Calculated properties

formula	case	method	remark	result
aqueous etching of the Hf-O bond in a Hf(OH)$_{3}$-OY(OH)$_{2}$(H$_{2}$O) cluster modelling doped or mixed HfO$_{2}$ by anionic OH⁻	extra explicit H2O: 3, etchant: 1 mol/L, reaction type: hydrolysis	LC-ωPBE-D3(BJ)/SMD//B3LYP-D4	this method missed its lab check; includes the metal's uptake of water; the metal may hold too few waters; forms with a further bridge, which can be much lower, were left out	ΔG of the reactant complex vs. separated reactants (25 °C) -128.9 kJ/mol; ΔG(separated reactants → TS) at 25 °C for Hf–O rupture -65.1 kJ/mol; G$_{rel}$ of the product complex (25 °C, reference: infinitely separated reactants) -92.5 kJ/mol
the gas-phase ligand exchange Ga(C2H5)3 + SiH3N(CH3)2 → Ga(N(CH3)2)(C2H5)2 + SiH3CH2CH3	-	transition-state theory with Eckart tunneling on ωB97M-V//ωB97X-D3(BJ)	not checked against measurements	log10(k$_{∞}$/k$_{coll}$) at 100 °C -15.2; log10(k$_{∞}$/k$_{coll}$) at 200 °C -13.6; log10(k$_{∞}$/k$_{coll}$) at 300 °C -12.5; log10(k$_{∞}$/k$_{coll}$) at 400 °C -11.6
loss of one H atom from adsorbed (CH$_{3}$)$_{3}$CNH$_{2}$ to the Mo(110) surface, leaving CH$_{3}$C(CH$_{2}$)(CH$_{3}$)NH$_{2}$* and H*, at an iodine precoverage of 5.3 atoms per nm²	lateral cell area: 1.12 nm²	harmonic transition-state theory on RPBE//rev-vdW-DF2	may be too fast, as any rise to the separated fragments isn't counted; the reactant is unbound in this method, so this means little	log10 k$_{f}$(200 °C) in s⁻¹ -0.5; log10 k$_{f}$(300 °C) in s⁻¹ 1.7; log10 k$_{f}$(400 °C) in s⁻¹ 3.3
In-Zn-O in the amorphous phase (In:Zn at. ratio 2:1)	In atom (bonded to 6 O; to 5 O without the defect; 3.87 Å from the defect) at interstitial H (charge -1; as H on metal; nearest metals In at 1.9 Å, In at 1.9 Å, In at 2.5 Å, In at 3.1 Å and In at 3.4 Å)	r2SCAN meta-GGA	such values missed their lab check, which had only other elements; a learned potential made the glass; the structure isn't a minimum in HSE06; usually not the lowest form at this charge; includes a lasting rearrangement of the glass	quadrupole coupling constant C_Q of ¹¹⁵In 232 MHz; electric-field-gradient (EFG) asymmetry η 0.18